First-principles data

the reaction HCOOH* + F* → HCOO* + HF* on Ir(100)
functional: harmonic transition-state theory on RPBE//rev-vdW-DF2
log10 of the site-normalized backward rate constant in s⁻¹ at unit coverages, 300 °C: 3.0

the reaction Ru(acac)2(CO)2* + H* → Ru(acac)(CO)2* + Hacac* on Ru(0001), Hacac: acetylacetone (enol), acac: acetylacetonate
functional: harmonic transition-state theory on optB88-vdW//rev-vdW-DF2
remark: the same calculation in rev-vdW-DF2 missed its lab check on barriers; a ligand is bound by another atom than usual; a lower path, on which other bonds change too, may exist; an H atom lies under the surface at this top, so a lower path may exist; only an estimate, as no saddle converged
log10 of the site-normalized backward rate constant in s⁻¹ at unit coverages, 300 °C: -2.0